In4SbSe3 in I4/mmm by r2SCAN+rVV10 → dip position in the reflection spectrum 690 nm, minimum reflectance of the dip 35 %
scandium indium telluride (Sc₅In₂Te₂) in Cmce by DFT (r2SCAN) → total DOS at the Fermi energy calculated with SOC 0.44 per eV per atom
gadolinium rhenium oxide (Gd₂ReO₅) in P4/n by DFT (r2SCAN) → distance to the convex hull 0.0 meV per atom, atomization energy per atom 6.74 eV per atom, theoretical density 9.18 g/cm3, SOC-corrected formation energy -3.009 eV per atom
MgSb₂F₈ in C2/m, 121Sb Mössbauer parameters by r2SCAN+rVV10 → isomeric shift of Sb referred to InSb -8.86 mm/s, e²qQ for Sb -11.10 mm/s, principal EFG component Vzz at the Sb site 25.3 ×10²¹ V/m², η of the EFG at Sb 0.78